Computed values

crystal  space group  system  method  remark  result
Sc4PtNi3  R-3m  (11-20) surface, 6.7 Å film  PBEsol  doubtful  density of states within about 0.2 eV of the Fermi level 0.767 states/eV per atom
Pd4Ag5  I4/mmm  -  HSE06  -  computed band gap 0.00 eV
K2BC3N3  Fdd2  O substituting for N (5-fold site), sublattice concentration 1/12  r2SCAN+D3(BJ)-ATM  -  net spin moment of the cell 1 μB; largest spin moment on one atom 0.217 μB
MnFePdNi  P3m1  -  SevenNet-0 (machine-learned potential)  -  volume 12.7 Å³ per atom
In3Ga5P8  Fmm2  -  HSE06  -  computed widest gap near the Fermi level 2.083 eV; computed gap between filled and empty levels 2.083 eV
Ca2CrNbO6  P21/c  (010) face, film thickness 5.5 Å  r2SCAN+rVV10  not the ground state  net moment 0.30 μB per atom
Ba4SrTe5  R-3m  neutral Sr-on-Ba antisite (site 2 of 2), 30-atom cell, from the pure elements  PBEsol  -  defect formation energy 0.17 eV
In2GeS  I-42d  (110) face, film thickness 8.5 Å  sX-LDA  -  electron affinity 4.00 eV